the reaction HCHO* → HCO* + H* on Ru(0001) precovered with 2.9 PF3 per nm², 1.02 nm² cell; harmonic transition-state theory on rev-vdW-DF2 (remark: this method missed its lab check on clean surfaces' barriers); log10 k_fwd (s⁻¹) at 200 °C: 12.7; log10 k_fwd (s⁻¹) at 300 °C: 12.9; log10 k_fwd (s⁻¹) at 400 °C: 13.0; 300 °C reverse rate constant per site at unit coverages, log10(k/s⁻¹): 8.4